CoNi2B in Cmcm, (110) facet, thickness t = 5.2 Å
functional: PBEsol+DMFT
largest persistent d-electron local moment in the paramagnet: 1.146 μ_B
maximum short-time (τ = 0) d-shell moment: 1.695 μ_B
quasiparticle mass enhancement factor m*/m_b: 2.275

BaMoSbO6 in P312, (11-20) facet, thickness t = 5.4 Å
functional: PBEsol+DMFT
largest persistent d-electron local moment in the paramagnet: 0.442 μ_B
maximum short-time (τ = 0) d-shell moment: 1.620 μ_B
quasiparticle mass enhancement factor m*/m_b: 1.953

MoWCl6Br2 in Imm2
functional: PBEsol+DMFT
largest persistent d-electron local moment in the paramagnet: 1.347 μ_B
maximum short-time (τ = 0) d-shell moment: 2.025 μ_B

TiAl2 in I41/amd
functional: PBEsol+DMFT
largest persistent d-electron local moment in the paramagnet: 0.110 μ_B
maximum short-time (τ = 0) d-shell moment: 1.651 μ_B